crystal & method & remark & distance to the nearest Ru atom (at the step's foot) [Å] & Bader charge (at the step's foot) [e] & magnitude of its Hirshfeld spin moment (at the step's foot) [μB] \\
\hline
a single Ru adatom at a B step (with a triangular microfacet), with Ti in every third site of its edge, of Ru(0001) & PBEsol & the adatom is metastable, as it's lower once it enters or rearranges the surface; functionals disagree on its spin; the added element's arrangement is assumed & 2.47 & -0.08 & 0.00 \\